We ran r2SCAN on monoclinic KFrF4 (C2/c) and found that its magnetic moment is 0.00 μB/atom.
When CuSO4·3H2O (Cc) is calculated with r²SCAN+rVV10, the magnetic moment is 0.07 μB/atom.
We ran r2SCAN on NaPuO4 (P21/c) and found that its magnetic moment is 0.00 μB/atom.
When orthorhombic IrRh6Cr5 (Immm) is calculated with r2SCAN, the magnetic moment is 0.00 μB/atom.
We ran r2SCAN on FeZnAl2 (P4/mmm) and found that its magnetic moment is 0.00 μB/atom.
When monoclinic VCoTlCl6 (C2) is calculated with r²SCAN+U+rVV10, the magnetic moment is 0.00 μB/atom.
We ran r2SCAN on tetragonal CuNi14Nb (P4/mmm) and found that its magnetic moment is 0.45 μB/atom.
We ran r2SCAN on monoclinic Mn2YBC (Cm) and found that its magnetic moment is 0.21 μB/atom.
We ran r2SCAN on tetragonal AlGa2Mn5 (I4/mmm) and found that its magnetic moment is 0.00 μB/atom.
We ran r2SCAN on orthorhombic In2MgBa8 (Immm) and found that its magnetic moment is 0.19 μB/atom.
When trigonal EuRb3Sb2O6 (P-3m1) is calculated with r2SCAN, the magnetic moment is 0.50 μB/atom.
When monoclinic Ti2VO10P2 (P2_1/c) is calculated with r²SCAN+U, the magnetic moment is 0.00 μB/atom.